Computed values

Formula  Symmetry  Method  Remark  Volume [Å^3/atom]
Cu4AlInS6  Cm  PET-OMat-S (machine-learned potential)  -  19.4
Sr2Ni3Pd3Sn  P1  BLYP  -  20.0
Ga4AlAs5  I-4  MACE-MPA-0 (machine-learned potential)  -  23.6
Au8TaZr  No. 65  PBEsol  doubtful: it relaxed to a cell whose proportions differ from the given one's by over 8%  17.4
SrB6 (strontium hexaboride)  No. 221  PBEsol  -  10.4
PbSn3F12  No. 123  PET-MAD-S 1.6 (machine-learned potential)  -  21.8
Ca2SiGeO6  No. 225  r²SCAN  -  9.7
YNa2KBr5Cl  No. 1  PBEsol  -  31.7
Ga5AlP2As4  Cm  r²SCAN  -  21.9
Ga2PdIrLa  No. 129  PET-OMAD-S (machine-learned potential)  doubtful: it relaxed to a cell whose proportions differ from the given one's by over 8%  18.8
Ir2Ta3Zr3  No. 155  PET-OMat-S (machine-learned potential)  -  18.5
Y2HfZrZn12  P-6m2  PET-OMat-S (machine-learned potential)  -  17.5